Calculated properties

1. amorphous form of In2O3, O atom (bonded to 3 In; 3.32 Å from the defect) at an O vacancy (charge +2; the missing O was bonded to 4 In; nearest metals In at 2.2 Å, In at 2.3 Å, In at 2.3 Å, In at 2.7 Å and In at 3.6 Å): LAK on r²SCAN geometries (remark: such values missed their lab check; a learned potential made the glass; includes a lasting rearrangement of the glass) ¹⁷O quadrupolar coupling constant C_Q 4.56 MHz
2. non-crystalline In-Zn oxide of metal composition In:Zn = 1:1, O atom (bonded to 3 In and 1 Zn; 2.73 Å from the defect) at an O vacancy holding one H (charge -1; as H on metal; the missing O was bonded to 4 In; nearest metals In at 1.9 Å, In at 2.1 Å, In at 2.3 Å, In at 2.6 Å and Zn at 3.1 Å): LAK on r²SCAN geometries (remark: such values missed their lab check; a learned potential made the glass; it may ionize in a larger cell; metals trap two of the electrons, and in HSE06 such forms are almost never as stable as charge +1) ¹⁷O quadrupolar coupling constant C_Q 1.88 MHz